chromium(111) surface (Im-3m), 5.7 Å thick film by AM05 (remark: doubtful) -> density of states within about 0.2 eV of the Fermi level 1.117 states/eV per atom
Pt<sub>2</sub>GeSi(010) surface (P2<sub>1</sub>/m), 7.3 Å thick film by LDA -> density of states within about 0.2 eV of the Fermi level 0.377 states/eV per atom
MgAg3, (111) film, about 9 Å thick by PBEsol (remark: doubtful) -> density of states within about 0.2 eV of the Fermi level 0.479 states/eV per atom
tantalum trialuminide, (100)-oriented film, around 8 Å in thickness by PBEsol -> density of states within about 0.2 eV of the Fermi level 0.523 states/eV per atom